First-principles data

We ran HSE (33% exact exchange) defect and phase energies in mass action on ZnTe, doped with 10^18.3 cm⁻³ As, grown at 1000 °C with anion share 0.45 and 10^−1 bar of hydrogen, annealed at 500 °C (remark: in holes, at the solubility limit) and found that its log10 of the doping limit per cubic centimeter is 19.47.
When Ca<sub>3</sub>PBrCl<sub>2</sub> (P4/mmm) is calculated with PBEsol, the volume per atom is 26.2 Å^3/atom.